Relaxed structures from a DFT study of a Si vacancy near the interface of HfSiO4 on Si(001)

They can include metastable forms and reference structures, such as a clean host or a free molecule. Learned potentials proposed many of the starting structures, and made any amorphous part.

A periodic cell (H4Hf19O88Si122, charge +1, net moment 1 μB), relaxed in r2SCAN:
233
Lattice="10.8885 0 0 0 10.8885 0 -1.2979 0.0441 32.6726" pbc="T T T"
O 1.182 3.876 0.095
O 3.575 6.769 0.09
O 9.232 1.38 0.158
Si 0.25 5.181 0.478
Si 4.814 5.733 0.468
Si 5.627 10.206 0.501
Si 8.096 2.46 0.645
Si 10.34 0.303 0.712
Si 7.415 8.592 0.657
Si 2.258 2.824 0.78
Si 2.547 7.887 0.757
Si 6.477 1.198 1.792
Si 9.316 4.135 1.756
Si 6.434 6.821 1.836
Si 3.833 4.094 1.918
Si 3.837 9.479 1.895
Si 9.182 9.512 1.895
Si 1.022 1.353 2.089
Si 1.097 6.679 2.083
Si 7.868 5.426 3.122
Si 5.173 2.628 3.174
Si 10.54 8.111 3.243
Si 10.555 2.791 3.323
Si 5.106 8.092 3.322
Si 2.446 10.815 3.273
Si 7.846 10.855 3.294
Si 2.493 5.368 3.401
Si 6.542 4.017 4.531
Si 3.789 1.326 4.602
Si 9.202 1.353 4.629
Si 9.178 6.756 4.592
Si 1.062 9.437 4.609
Si 6.488 9.478 4.644
Si 1.069 4.044 4.706
Si 3.803 6.756 4.727
Si 10.597 10.847 5.937
Si 2.424 2.647 6.008
Si 7.849 2.687 5.987
Si 5.187 5.351 5.973
Si 10.56 5.421 5.986
Si 2.39 8.088 6.036
Si 7.846 8.108 5.984
Si 5.124 10.846 5.982
Si 6.479 1.323 7.346
Si 3.791 4.022 7.346
Si 9.236 4.027 7.344
Si 3.754 9.487 7.346
Si 9.241 9.482 7.303
Si 1.05 1.287 7.351
Si 1.032 6.712 7.404
Si 6.512 6.726 7.35
Si -0.302 2.653 8.72
Si 5.125 2.68 8.721
Si 7.881 5.368 8.701
Si -0.321 8.124 8.702
Si 5.113 8.095 8.671
Si 2.402 10.836 8.72
Si 7.877 10.838 8.656
Si 2.392 5.297 8.762
Si 3.737 6.743 10.04
Si 9.25 6.713 10.045
Si 6.532 9.449 9.981
Si 3.765 1.31 10.076
Si 9.202 1.316 10.071
Si 6.515 4.024 10.068
Si 1.03 9.487 10.075
Si 1.078 3.861 10.211
Si 7.83 8.053 11.344
Si 5.198 10.841 11.309
Si -0.264 5.371 11.424
Si 5.122 5.398 11.365
Si 2.402 8.133 11.407
Si -0.379 10.806 11.407
Si 7.839 2.652 11.463
Si 2.428 2.419 11.691
Si 3.749 9.626 12.649
Si 6.377 6.84 12.73
Si 9.132 9.43 12.696
Si 6.423 1.302 12.806
Si 3.835 4.022 12.752
Si 9.141 4.138 12.75
Si 1.043 6.778 12.786
Si 2.349 0.43 13.544
Si 2.565 5.494 14.048
Si 7.752 5.496 14.063
Si -0.35 8.191 14.083
Si 5.07 8.29 14.1
Si 7.693 10.676 14.076
Si 5.144 2.741 14.218
Si 10.218 3.087 14.551
Si 1.146 9.791 14.982
Si 9.1 1.148 15.238
Si 1.282 4.109 15.344
Si 3.59 1.387 15.359
Si 9.069 6.886 15.439
Si 3.802 6.905 15.482
Si 6.511 4.122 15.557
Si 6.402 9.463 15.696
O 9.546 3.804 16.177
Si -0.43 5.274 16.361
Si -0.128 0.134 16.465
Si 2.529 8.605 16.536
Si 8.197 2.793 16.61
Si 5.548 5.919 16.721
Si 2.006 2.421 16.829
Si 4.693 10.762 16.756
Si 7.29 7.56 16.933
O 0.778 1.35 17.124
O 3.546 9.688 17.328
H -0.687 10.176 17.547
O 1.439 8.026 17.585
O -0.045 5.638 17.866
O 5.156 0.8 18.063
O 8.407 2.368 18.134
H 5.153 5.492 18.081
O 2.356 2.844 18.356
O 7.653 7.59 18.538
Hf 0.531 7.087 19.053
O 4.04 7.798 19.278
Si 4.72 1.073 19.597
O 10.044 8.594 19.742
O -0.171 0.524 19.821
O 3.14 0.637 19.811
Hf 8.952 1.812 19.978
O 2.001 6.247 19.998
Hf 1.56 2.166 20.081
O 9.793 5.946 20.133
O 1.482 9.271 20.103
O 5.065 2.545 20.176
O -0.093 3.333 20.247
O 7.599 0.476 20.261
O 4.433 5.225 20.314
Si 3.562 6.588 20.26
Hf 3.43 9.412 20.34
Hf 8.329 7.392 20.396
Si -0.018 9.87 20.409
O 5.28 10.644 20.49
O 8.349 3.665 20.582
Si 9.725 4.454 20.837
Si 4.293 3.754 21.013
O 2.745 3.346 21.084
O 7.677 9.102 21.316
Si 6.722 10.485 21.424
O 3.617 7.532 21.616
O 7.124 6.314 21.669
O 1.412 1.139 22.022
O -0.344 9.914 21.992
O 9.395 1.664 22.122
O 3.193 9.981 22.304
O 9.951 4.816 22.411
O 9.324 7.484 22.42
O 4.97 3.995 22.503
O 6.953 0.682 22.633
O 5.769 9.347 22.609
Si 2.682 0.535 22.887
O 3.871 1.566 22.968
Si 8.089 1.723 23.147
Hf 7.352 8.073 23.2
Hf -0.145 0.39 23.329
Hf 6.644 5.081 23.322
Si 9.681 6.157 23.297
O 7.421 3.17 23.419
Hf 4.18 8.333 23.4
O 5.647 6.983 23.779
O 2.186 7.971 24.047
O 8.25 6.045 24.115
O 1.855 0.199 24.251
Hf 4.684 2.799 24.281
O 0.063 6.283 24.255
O 8.946 1.004 24.363
O 7.816 9.192 24.687
Si 1.4 6.85 24.938
O -0.206 9.988 24.948
O 5.724 1.327 25.018
O 5.706 4.494 25.179
O 2.465 5.658 25.224
O 4.007 9.348 25.209
O 3.095 3.145 25.387
Hf 1.791 9.488 25.787
Hf 8.905 10.332 25.825
Si 2.563 4.407 26.255
O 1.054 7.718 26.253
Si 5.959 1.144 26.589
Si 4.567 9.347 26.744
O 7.49 0.716 26.926
O -1.019 1.176 26.971
O 1.102 4.285 26.967
O 5.674 8.213 27.084
O 5.108 10.799 27.138
O 5.659 2.562 27.266
Hf 5.754 4.492 27.258
O 1.199 10.611 27.283
O 9.014 9.176 27.42
O 3.62 4.658 27.482
O 3.191 9.157 27.552
O 7.664 4.747 27.778
Si 0.227 0.789 27.87
O 1.168 2.021 28.422
Si 5.825 7.69 28.646
Hf 8.429 1.109 28.705
O 5.212 6.184 28.671
Hf 0.628 4.1 28.816
O 9.595 3.208 28.916
Si 8.507 8.896 28.924
Si 8.679 4.603 29.032
O 7.411 7.691 29.008
O 3.585 0.864 29.105
O -0.892 5.612 29.094
O -0.574 0.324 29.231
O 5.288 3.84 29.547
O 7.864 10.272 29.474
Si 2.346 1.704 29.61
O 4.937 8.612 29.608
Hf 3.701 5.062 29.733
O 1.647 5.722 29.668
Hf 3.364 9.802 29.727
O 7.173 2.079 29.782
O -1.058 8.509 29.843
O 2.435 3.317 29.925
O 1.642 8.769 29.966
O 7.752 4.541 30.371
Hf 0.202 7.011 30.443
Si 6.564 3.4 30.452
O 1.612 0.651 30.616
Hf 0.215 10.092 30.773
O 3.995 5.371 31.623
O 3.85 10.246 31.62
O -0.919 6.062 31.749
O 6.114 3.16 31.975
H 6.522 8.226 31.956
O 0.408 8.412 32.093
O -1.031 10.774 32.072
H 1.652 2.153 32.361

A periodic cell (H4Hf19O88Si122, charge +2), relaxed in r2SCAN:
233
Lattice="10.8885 0 0 0 10.8885 0 -1.2979 0.0441 32.6726" pbc="T T T"
O 1.164 3.915 0.098
O 3.572 6.809 0.099
O 9.22 1.416 0.16
Si 4.803 5.761 0.434
Si 0.227 5.221 0.451
Si 5.597 10.232 0.451
Si 8.078 2.494 0.627
Si 7.401 8.633 0.636
Si 10.328 0.335 0.691
Si 2.523 7.922 0.722
Si 2.236 2.862 0.777
Si 9.296 4.175 1.736
Si 6.45 1.231 1.762
Si 6.416 6.862 1.814
Si 3.814 4.141 1.908
Si 3.812 9.518 1.867
Si 9.159 9.56 1.887
Si 0.99 1.398 2.086
Si 1.076 6.722 2.06
Si 7.853 5.471 3.099
Si 5.156 2.669 3.151
Si 10.527 8.159 3.222
Si 2.435 10.867 3.246
Si 7.817 0.015 3.28
Si 10.515 2.837 3.316
Si 5.086 8.139 3.301
Si 2.469 5.419 3.387
Si 6.519 4.073 4.51
Si 3.776 1.373 4.583
Si 9.148 1.412 4.635
Si 9.159 6.807 4.564
Si 1.04 9.504 4.582
Si 6.466 9.527 4.631
Si 1.047 4.086 4.684
Si 3.784 6.811 4.717
Si 10.566 0.016 5.916
Si 5.108 0.019 5.979
Si 2.409 2.695 5.985
Si 7.778 2.743 6.008
Si 5.18 5.405 5.962
Si 10.542 5.47 5.959
Si 2.387 8.182 6.014
Si 7.831 8.154 5.967
Si 1.042 1.332 7.323
Si 3.783 4.062 7.32
Si 9.18 4.119 7.319
Si 1 6.812 7.334
Si 6.496 6.79 7.346
Si 9.206 9.546 7.279
Si 6.393 1.387 7.403
Si 3.764 9.557 7.359
Si -0.341 2.7 8.658
Si 2.443 5.442 8.663
Si 7.842 5.434 8.727
Si -0.344 8.181 8.666
Si 5.131 8.173 8.696
Si 2.37 10.885 8.738
Si 7.841 10.896 8.651
Si 4.981 2.72 8.835
Si 0.956 4.166 9.924
Si 9.196 1.348 10.024
Si 9.204 6.842 10.03
Si 1.03 9.482 10.043
Si 6.506 9.554 10.032
Si 6.481 4.053 10.08
Si 3.754 6.823 10.054
Si 3.537 1.372 10.272
Si -0.233 0.062 11.344
Si 5.147 0.042 11.42
Si 7.86 2.698 11.419
Si -0.26 5.504 11.396
Si 5.177 5.501 11.384
Si 2.431 8.181 11.434
Si 7.901 8.228 11.443
Si 1.44 1.495 12.251
Si 9.285 4.093 12.652
Si 3.873 9.522 12.745
Si 6.514 1.351 12.834
Si 1.095 6.824 12.816
Si 6.55 6.841 12.806
Si 9.296 9.606 12.78
Si 4.096 4.37 13.08
Si -0.003 2.768 13.734
Si 2.505 0.121 13.904
Si 7.922 5.394 14.055
Si -0.282 8.208 14.145
Si 5.221 8.246 14.184
Si 7.912 10.894 14.193
Si 5.216 2.72 14.28
Si 2.472 5.532 14.259
Si 9.479 1.485 15.136
Si 1.211 9.626 15.313
Si 1.1 4.018 15.387
Si 9.138 6.854 15.42
Si 3.692 1.391 15.496
Si 6.68 4.089 15.591
Si 3.914 6.897 15.606
Si 6.591 9.53 15.687
Si -0.086 0.208 16.543
Si -0.438 5.324 16.553
Si 8.495 2.949 16.732
Si 5.681 5.872 16.75
Si 2.762 8.594 16.81
Si 4.949 10.817 16.817
Si 2.047 2.449 16.89
Si 7.372 7.563 16.893
O 9.416 4.227 17.207
O 0.933 1.276 17.314
O 3.9 9.669 17.47
H 9.983 10.35 17.526
O 0.406 6.183 17.624
O 8.371 1.965 17.985
O 5.389 0.856 18.094
H 5.327 5.5 18.14
O 2.028 8.308 18.228
O 2.399 2.99 18.36
O 7.675 7.559 18.489
Hf 0.608 7.183 19.287
O 3.176 0.66 19.594
Si 4.809 1.024 19.598
O 9.941 8.576 19.75
O -0.272 0.442 19.813
Hf 8.881 1.706 19.927
Hf 1.554 2.124 20.016
O 9.842 5.895 19.961
O 4.174 7.756 19.98
Hf 3.218 9.454 19.97
O -0.078 3.275 20.127
O 5.114 2.47 20.22
O 4.381 5.069 20.229
O 7.523 0.402 20.264
O 8.354 3.631 20.348
O 1.992 6.267 20.256
Hf 8.272 7.301 20.377
O 1.294 9.189 20.377
Si -0.202 9.841 20.508
O 5.219 10.558 20.461
Si 9.729 4.396 20.675
Si 3.561 6.404 20.677
Si 4.283 3.652 21.007
O 2.737 3.211 21.092
O 7.623 9.007 21.26
Si 6.645 10.379 21.43
O 7.072 6.235 21.642
O 1.416 0.965 21.877
O 9.353 1.67 22.064
O 3.199 9.791 22.065
O -0.613 9.921 22.062
O 3.659 6.648 22.25
O 9.937 4.738 22.254
O 9.324 7.374 22.317
O 4.93 3.911 22.5
O 6.935 0.596 22.627
O 5.757 9.259 22.594
Si 2.689 0.326 22.731
O 3.855 1.386 22.909
Si 8.049 1.69 23.094
Si 9.685 6.044 23.194
Hf 7.374 8.021 23.195
Hf -0.166 0.406 23.316
O 7.385 3.14 23.339
Hf 6.585 5.049 23.337
Hf 4.17 8.205 23.352
O 5.763 6.981 23.902
O 8.28 5.937 24.042
O 2.115 8.003 24.016
O 1.864 0.036 24.106
O 0.086 6.181 24.13
Hf 4.576 2.712 24.208
O 8.931 1.017 24.326
O 7.855 9.174 24.644
Si 1.365 6.826 24.863
O -0.223 10.037 24.948
O 5.681 1.329 25.008
O 5.643 4.398 25.16
O 2.461 5.673 25.21
O 3.983 9.24 25.176
O 3.013 3.124 25.337
Hf 1.75 9.44 25.728
Hf 8.873 10.346 25.797
Si 2.527 4.402 26.212
O 0.963 7.684 26.177
Si 5.914 1.118 26.573
Si 4.537 9.291 26.703
O 7.452 0.701 26.905
O -1.048 1.186 26.945
O 1.066 4.292 26.931
O 5.657 8.183 27.075
O 5.065 10.755 27.089
Hf 5.714 4.441 27.215
O 1.198 10.62 27.23
O 5.628 2.514 27.3
O 8.976 9.185 27.396
O 3.586 4.62 27.454
O 3.166 9.111 27.533
O 7.624 4.731 27.747
Si 0.211 0.782 27.82
O 1.139 2.021 28.393
Si 5.799 7.663 28.631
Hf 8.404 1.113 28.672
O 5.184 6.156 28.652
Hf 0.599 4.1 28.776
O 9.568 3.217 28.888
Si 8.468 8.904 28.897
Si 8.644 4.609 28.996
O 7.383 7.689 29.005
O 3.538 0.844 29.08
O -0.925 5.622 29.068
O -0.594 0.317 29.187
O 5.248 3.818 29.55
O 7.839 10.281 29.459
Si 2.309 1.702 29.583
O 1.616 5.725 29.642
O 4.904 8.577 29.601
Hf 3.676 5.051 29.695
Hf 3.337 9.775 29.658
O 7.172 2.079 29.792
O -1.091 8.519 29.817
O 2.404 3.315 29.901
O 1.599 8.776 29.93
O 7.723 4.555 30.343
Si 6.545 3.405 30.43
Hf 0.166 7.019 30.383
O 1.565 0.68 30.615
Hf 0.186 10.108 30.734
O 3.966 5.385 31.6
O 3.815 10.246 31.583
O -0.951 6.093 31.729
H 6.53 8.261 31.946
O 6.101 3.192 31.966
O 0.388 8.426 32.064
O -1.042 10.789 32.068
H 1.631 2.171 32.373

A periodic cell (H4Hf19O88Si122, charge +2), relaxed in r2SCAN:
233
Lattice="10.8885 0 0 0 10.8885 0 -1.2979 0.0441 32.6726" pbc="T T T"
O 1.168 3.93 0.108
O 3.581 6.827 0.106
O 9.238 1.439 0.177
Si 4.811 5.778 0.443
Si 0.234 5.237 0.461
Si 5.603 10.251 0.457
Si 8.088 2.512 0.639
Si 7.41 8.653 0.643
Si 10.34 0.353 0.712
Si 2.529 7.938 0.73
Si 2.248 2.882 0.784
Si 9.302 4.2 1.748
Si 6.458 1.249 1.771
Si 6.426 6.881 1.822
Si 3.822 4.158 1.919
Si 3.82 9.538 1.874
Si 9.167 9.576 1.899
Si 1.01 1.424 2.105
Si 1.082 6.74 2.07
Si 7.859 5.493 3.113
Si 5.169 2.691 3.163
Si 10.534 8.178 3.235
Si 7.826 0.035 3.288
Si 10.526 2.867 3.327
Si 5.094 8.158 3.306
Si 2.447 10.881 3.261
Si 2.479 5.441 3.397
Si 6.529 4.09 4.523
Si 3.79 1.393 4.598
Si 9.169 1.434 4.634
Si 9.168 6.826 4.582
Si 1.052 9.521 4.595
Si 6.477 9.545 4.638
Si 1.057 4.119 4.707
Si 3.789 6.833 4.725
Si 10.584 0.045 5.921
Si 5.122 0.024 5.989
Si 2.418 2.716 5.994
Si 7.811 2.769 6.005
Si 5.181 5.425 5.966
Si 10.54 5.502 5.99
Si 2.388 8.194 6.027
Si 7.836 8.174 5.977
Si 1.045 1.363 7.34
Si 3.786 4.088 7.329
Si 9.204 4.115 7.349
Si 9.228 9.572 7.282
Si 6.436 1.405 7.384
Si 1.028 6.828 7.376
Si 6.501 6.805 7.352
Si 3.76 9.568 7.367
Si 2.402 0.043 8.734
Si -0.299 2.749 8.691
Si 2.417 5.428 8.692
Si 7.848 5.453 8.726
Si 5.121 8.173 8.698
Si 10.54 8.225 8.691
Si 7.852 10.89 8.655
Si 5.049 2.743 8.78
Si 9.201 1.404 10.034
Si 9.205 6.858 10.043
Si 6.503 9.553 10.034
Si 1.061 4.077 10.093
Si 6.476 4.085 10.082
Si 3.758 6.796 10.051
Si 1.091 9.536 10.082
Si 3.64 1.41 10.206
Si 10.424 10.765 11.293
Si 5.166 0.058 11.385
Si 7.837 2.714 11.433
Si 5.098 5.434 11.422
Si -0.278 5.52 11.355
Si 2.418 8.141 11.439
Si 7.821 8.163 11.416
Si 2.211 2.72 11.709
Si 9.306 4.091 12.64
Si 3.858 9.531 12.678
Si 6.49 1.355 12.84
Si 1.073 6.786 12.822
Si 6.479 6.779 12.771
Si 9.193 9.511 12.811
Si 3.783 4.095 12.865
Si 0.09 2.703 13.626
Si 2.546 10.881 14.034
Si 7.905 5.372 14.07
Si -0.308 8.157 14.143
Si 5.18 2.755 14.236
Si 2.499 5.504 14.226
Si 5.194 8.251 14.185
Si 7.888 10.897 14.19
Si 9.521 1.472 15.065
Si 1.095 3.998 15.338
Si 1.165 9.561 15.34
Si 9.12 6.826 15.433
Si 3.692 1.403 15.48
Si 6.659 4.039 15.579
Si 3.891 6.867 15.575
Si 6.581 9.518 15.676
Si -0.107 0.196 16.533
Si -0.446 5.288 16.546
Si 8.497 2.923 16.701
Si 5.67 5.849 16.728
Si 2.764 8.544 16.823
Si 4.93 10.792 16.817
Si 2.023 2.439 16.878
Si 7.355 7.547 16.894
O 9.42 4.189 17.203
O 0.922 1.255 17.294
O 3.883 9.646 17.461
H 9.935 10.362 17.509
O 0.418 6.128 17.619
O 8.401 1.915 17.942
O 5.365 0.84 18.087
H 5.298 5.499 18.119
O 2.027 8.271 18.24
O 2.378 2.971 18.351
O 7.649 7.55 18.491
Hf 0.601 7.145 19.281
O 3.164 0.644 19.594
Si 4.795 1.01 19.597
O 9.94 8.55 19.739
O -0.275 0.417 19.803
Hf 8.878 1.681 19.902
O 9.826 5.873 19.949
Hf 1.547 2.11 20.016
O 4.165 7.742 19.986
Hf 3.208 9.438 19.985
O -0.086 3.256 20.121
O 7.514 0.386 20.248
O 5.104 2.456 20.215
O 4.375 5.056 20.231
O 8.344 3.603 20.323
O 1.983 6.247 20.267
Hf 8.261 7.285 20.373
O 1.288 9.167 20.381
Si -0.209 9.817 20.501
O 5.211 10.545 20.458
Si 9.713 4.373 20.664
Si 3.554 6.389 20.684
Si 4.278 3.638 21.007
O 2.731 3.198 21.089
O 7.62 8.995 21.256
Si 6.639 10.366 21.423
O 7.066 6.221 21.64
O 1.41 0.95 21.875
O 9.347 1.651 22.046
O 3.195 9.782 22.071
O -0.623 9.903 22.055
O 9.918 4.719 22.242
O 3.658 6.635 22.256
O 9.32 7.358 22.308
O 4.926 3.898 22.5
O 6.929 0.589 22.614
O 5.755 9.247 22.591
Si 2.682 0.318 22.735
O 3.845 1.379 22.914
Si 8.046 1.681 23.079
Si 9.681 6.028 23.184
Hf 7.374 8.012 23.194
Hf -0.175 0.389 23.308
O 7.389 3.134 23.326
Hf 6.584 5.037 23.338
Hf 4.169 8.194 23.357
O 5.764 6.974 23.904
O 8.279 5.927 24.038
O 2.111 7.998 24.013
O 0.09 6.164 24.111
O 1.854 10.916 24.107
Hf 4.566 2.708 24.212
O 8.926 1.009 24.314
O 7.854 9.167 24.641
Si 1.359 6.818 24.855
O -0.232 10.029 24.946
O 5.681 1.331 25.008
O 5.641 4.39 25.159
O 2.459 5.67 25.208
O 3.977 9.232 25.177
O 3.008 3.121 25.344
Hf 1.742 9.432 25.729
Hf 8.867 10.344 25.797
Si 2.526 4.403 26.216
O 0.95 7.676 26.168
Si 5.91 1.117 26.574
Si 4.53 9.291 26.705
O 7.447 0.698 26.907
O -1.053 1.186 26.945
O 1.065 4.299 26.936
O 5.654 8.187 27.079
O 5.055 10.758 27.085
Hf 5.712 4.441 27.219
O 1.19 10.62 27.225
O 5.627 2.514 27.303
O 8.973 9.188 27.399
O 3.587 4.624 27.455
O 3.159 9.111 27.535
O 7.622 4.735 27.748
Si 0.208 0.785 27.82
O 1.137 2.023 28.392
Si 5.797 7.667 28.635
Hf 8.402 1.117 28.674
O 5.183 6.159 28.656
Hf 0.598 4.106 28.781
O 9.567 3.223 28.887
Si 8.468 8.908 28.901
Si 8.645 4.615 28.996
O 7.382 7.695 29.008
O 3.537 0.848 29.078
O -0.925 5.627 29.071
O -0.596 0.323 29.189
O 7.838 10.287 29.463
Si 2.308 1.705 29.581
O 5.25 3.822 29.555
O 1.617 5.731 29.648
O 4.902 8.582 29.604
Hf 3.677 5.056 29.703
Hf 3.337 9.782 29.667
O 7.174 2.085 29.796
O -1.093 8.528 29.824
O 2.404 3.319 29.9
O 1.598 8.785 29.936
O 7.725 4.563 30.343
Si 6.549 3.413 30.435
Hf 0.168 7.028 30.39
O 1.566 0.685 30.616
Hf 0.184 10.119 30.743
O 3.965 5.394 31.607
O 3.821 10.258 31.587
O -0.947 6.105 31.736
O 6.113 3.204 31.974
H 6.537 8.281 31.952
O 0.392 8.437 32.07
O -1.023 10.813 32.09
H 1.637 2.19 32.376

A periodic cell (H4Hf19O88Si122, charge -2), relaxed in r2SCAN:
233
Lattice="10.8885 0 0 0 10.8885 0 -1.2979 0.0441 32.6726" pbc="T T T"
O 1.198 3.948 0.083
O 3.58 6.821 0.081
O 9.243 1.437 0.157
Si 0.242 5.233 0.48
Si 4.815 5.78 0.454
Si 5.616 10.253 0.456
Si 7.423 8.66 0.645
Si 10.345 0.355 0.712
Si 8.101 2.507 0.657
Si 2.542 7.931 0.745
Si 2.272 2.895 0.772
Si 6.47 1.247 1.783
Si 9.318 4.192 1.756
Si 6.44 6.882 1.814
Si 3.837 4.162 1.927
Si 3.833 9.54 1.868
Si 9.181 9.58 1.905
Si 1.034 1.423 2.067
Si 1.094 6.738 2.082
Si 7.878 5.5 3.116
Si 5.184 2.696 3.176
Si 10.549 8.184 3.25
Si 2.459 0.007 3.254
Si 7.844 0.037 3.303
Si 10.57 2.857 3.315
Si 5.113 8.162 3.303
Si 2.497 5.441 3.411
Si 6.553 4.099 4.529
Si 3.799 1.396 4.604
Si 9.21 1.439 4.628
Si 9.181 6.829 4.596
Si 1.07 9.539 4.599
Si 6.488 9.544 4.648
Si 1.069 4.113 4.712
Si 3.811 6.842 4.725
Si 10.598 0.049 5.947
Si 5.135 0.036 5.993
Si 2.433 2.72 6.01
Si 7.867 2.783 5.989
Si 5.205 5.444 5.975
Si 10.567 5.501 5.993
Si 2.413 8.212 6.02
Si 7.852 8.182 5.996
Si 6.506 1.407 7.338
Si 3.805 4.107 7.33
Si 9.234 9.57 7.315
Si 1.061 1.371 7.37
Si 9.23 4.128 7.373
Si 6.519 6.815 7.384
Si 1.04 6.853 7.356
Si 3.776 9.575 7.381
Si 7.868 0.032 8.685
Si -0.289 2.759 8.729
Si 5.149 2.758 8.701
Si 2.43 5.481 8.677
Si -0.308 8.221 8.703
Si 5.143 8.195 8.733
Si 2.409 0.025 8.756
Si 7.884 5.476 8.758
Si 3.796 1.414 10.068
Si 9.223 1.373 10.065
Si 1.09 4.148 10.078
Si 6.496 4.101 10.091
Si 3.759 6.83 10.082
Si 9.242 6.875 10.09
Si 1.049 9.53 10.11
Si 6.519 9.569 10.087
Si 5.134 0.048 11.433
Si 7.842 2.709 11.429
Si 2.469 2.793 11.427
Si -0.257 5.54 11.439
Si 5.138 5.487 11.439
Si -0.325 10.893 11.44
Si 2.399 8.157 11.486
Si 7.895 8.23 11.47
Si 1.086 1.398 12.688
Si 9.225 4.136 12.672
Si 6.491 6.865 12.791
Si 3.751 9.582 12.786
Si 6.501 1.349 12.851
Si 3.821 4.139 12.853
Si 1.027 6.878 12.944
Si 9.245 9.553 12.896
Si -0.352 2.707 13.951
Si 2.342 0.026 14.118
Si 7.87 5.444 14.064
Si 5.214 2.777 14.217
Si 2.433 5.452 14.243
Si 5.147 8.273 14.157
Si 7.876 0.032 14.258
Si -0.223 8.357 14.376
Si 9.49 1.245 15.421
Si 3.788 1.359 15.428
Si 1.039 3.902 15.395
Si 9.167 6.828 15.448
Si 3.825 6.902 15.549
Si 6.662 4.068 15.574
Si 6.551 9.49 15.696
Si 0.972 10.034 15.982
Si -0.461 5.219 16.578
Si 1.964 2.105 16.702
Si 8.435 2.868 16.746
Si 5.626 5.878 16.691
Si 2.709 8.617 16.821
O 1.251 0.623 16.853
Si 7.356 7.518 16.872
Si 4.941 10.79 16.852
H -0.008 9.523 17.043
O 9.397 4.13 17.259
O 3.908 9.648 17.625
O 0.348 6.091 17.707
O 5.341 0.861 18.14
O 8.124 2.074 18.127
H 5.257 5.542 18.092
O 1.983 2.647 18.247
O 2.209 8.108 18.331
O 7.618 7.532 18.516
Hf 0.599 7.185 19.253
Si 4.767 1.019 19.632
O 3.145 0.661 19.708
O -0.329 0.491 19.79
O 9.915 8.568 19.762
Hf 3.212 9.415 19.809
Hf 8.805 1.769 19.929
Hf 1.442 2.062 20.032
O 9.79 5.9 20.034
O -0.171 3.263 20.203
O 7.521 0.401 20.329
O 5.078 2.473 20.253
O 4.289 5.083 20.292
Hf 8.251 7.311 20.348
O 4.131 7.763 20.308
O 1.281 9.299 20.267
O 1.884 6.28 20.388
Si -0.231 9.874 20.447
O 8.278 3.663 20.501
O 5.207 10.549 20.484
Si 9.676 4.411 20.751
Si 3.444 6.372 20.829
Si 4.212 3.637 21.015
O 2.673 3.191 21.055
O 7.588 8.996 21.284
Si 6.617 10.374 21.442
O 7.045 6.233 21.676
O 1.349 0.955 21.939
O -0.624 9.922 22.019
O 9.321 1.665 22.141
O 3.142 9.769 22.09
O 9.929 4.75 22.329
O 3.527 6.496 22.424
O 9.274 7.386 22.4
O 4.875 3.888 22.513
O 5.722 9.248 22.621
Si 2.641 0.293 22.742
O 6.891 0.57 22.672
O 3.796 1.37 22.95
Si 7.996 1.671 23.136
Hf 7.312 8.01 23.192
Hf -0.219 0.383 23.303
Hf 6.535 5.062 23.309
Si 9.63 6.05 23.255
Hf 4.08 8.197 23.282
O 7.291 3.101 23.398
O 5.706 6.959 23.883
O 2.029 8.004 24.04
O 8.22 5.892 24.088
O 1.827 10.906 24.137
Hf 4.58 2.687 24.199
O 0.009 6.175 24.235
O 8.868 0.983 24.375
O 7.804 9.121 24.697
Si 1.314 6.82 24.907
O 5.669 1.301 25.031
O -0.264 9.999 24.959
O 5.61 4.391 25.196
O 2.422 5.674 25.244
O 3.954 9.179 25.163
O 3.015 3.122 25.341
Hf 1.719 9.432 25.723
Hf 8.838 10.31 25.796
Si 2.522 4.39 26.22
O 0.946 7.679 26.232
Si 5.894 1.089 26.591
Si 4.512 9.25 26.685
O 7.427 0.668 26.944
O -1.071 1.179 26.972
O 1.064 4.264 26.952
O 5.642 8.153 27.076
O 5.042 10.716 27.079
Hf 5.7 4.413 27.212
O 1.189 10.623 27.234
O 5.609 2.482 27.327
O 8.974 9.179 27.428
O 3.578 4.608 27.467
O 3.153 9.092 27.537
O 7.62 4.706 27.748
Si 0.194 0.769 27.834
O 1.118 2.008 28.416
Si 5.792 7.644 28.632
Hf 8.395 1.087 28.691
O 5.185 6.135 28.663
Hf 0.592 4.091 28.796
O 9.562 3.204 28.906
Si 8.466 8.889 28.922
Si 8.638 4.595 28.999
O 7.377 7.674 29.009
O 3.525 0.84 29.074
O -0.932 5.608 29.073
O -0.601 0.294 29.203
O 7.828 10.26 29.492
Si 2.298 1.69 29.594
O 5.238 3.796 29.576
O 4.901 8.559 29.602
Hf 3.677 5.039 29.715
O 1.611 5.712 29.657
Hf 3.342 9.769 29.67
O 7.17 2.072 29.804
O -1.096 8.503 29.843
O 2.399 3.303 29.908
O 1.608 8.772 29.941
O 7.715 4.551 30.343
Hf 0.172 7.014 30.42
Si 6.543 3.396 30.451
O 1.565 0.67 30.63
Hf 0.186 10.099 30.764
O 3.964 5.392 31.604
O 3.843 10.257 31.57
O -0.957 6.099 31.739
H 6.551 8.301 31.948
O 6.112 3.193 31.985
O 0.393 8.426 32.075
O -1.051 10.796 32.064
H 1.678 2.239 32.35
